Simulation summary

[HISS] rhombohedral LaNi2Si in R-3m, #166 (remark: without LO-TO splitting): maximum zone-center phonon frequency (no LO-TO splitting) = 357 1/cm
[r2SCAN] MgBi2O6 in P42/mnm, +3% uniaxial strain along [001]: average strain perpendicular to the loading direction = -0.998 %
[PBEsol] Ga7P5As2 in R3m, on the lattice of Al7P5As2 (remark: doubtful): εs = 13.7
[PBEsol+SOC] cubic MgNi2Zr in Fm-3m, #225, +0.75% shear, axes [001] and [110]: mean density of states in a window of roughly ±0.2 eV centred on EF = 0.715 states/eV per atom, mean Fermi speed = 4.483 10⁵ m/s
[PBEsol] chalcopyrite magnesium germanium arsenide: V/N = 24.6 Å³ per atom
[r2SCAN] orthorhombic Al4As4InSb in Imm2, #44, pressure: 6 GPa: cell length a = 4.024 angstrom, lattice parameter b = 20.31 angstrom, cell parameter along the c axis = 5.679 angstrom, density = 4.610 g/cm3, mean nearest-neighbour distance = 2.438 angstrom, average distance from the In site to its 4 nearest neighbors = 2.637 angstrom
[LDA] trigonal BiCsHIn in P3m1, #156: heat of formation = -0.32 eV/atom
[PBEsol+DMFT] rhombohedral C2MoTa in R3m, #160: largest persistent d-electron local moment in the paramagnet = 0.026 μB, instantaneous d-shell moment (maximum over sites) = 1.711 μB, quasiparticle mass enhancement = 1.032
[HSE06] rhombohedral BiCaO6SbSr in R3, #146: calculated E_gap = 3.53 eV
[r2SCAN] SnPb5O8 in P-1 (remark: doubtful: it includes the strain energy of another functional's geometry): energy relative to the composition-weighted average of Sn3O4 and Pb3O4 in their P21/c forms = -106.9 meV per atom
[r2SCAN] orthorhombic Ga5ZnZr2 in Cmmm, #65: mean density of states in a window of roughly ±0.2 eV centred on EF = 0.433 states/eV per atom, Voigt–Reuss–Hill shear modulus = 75.29 GPa, Young's modulus (Voigt–Reuss–Hill average) = 183.1 GPa, VRH Poisson's ratio = 0.216, polycrystalline longitudinal sound velocity = 5.370 km/s, transverse wave speed cT in a polycrystalline solid = 3.233 km/s
[PBEsol] tetragonal CsRbSe in P4/nmm, #129: lowest optical-branch frequency at the BZ center (negative for an imaginary mode) = 14.40 1/cm, direction-averaged optical dielectric constant = 4.099, static refractive index n(0) averaged over directions = 2.025